Calculated properties

At the transition-state theory on ωB97M-V//r²SCAN+rVV10 level, H2 adsorbed on O-Ru(EtCp)*-modified a-HfO2 (6.7 OH per square nanometre), the chemisorbed product of O-H* + Ru(EtCp)(dmpd) → O-Ru(EtCp)* + Hdmpd (1.19 nm² cell, gas at 10 Pa) (remark: not checked against measurements; one patch of a glass that a learned potential made; the reference surface relaxed to a lower form) shows a log₁₀ of the equilibrium fractional surface coverage of the undissociated molecule at 250 °C, reactions excluded of -8.9.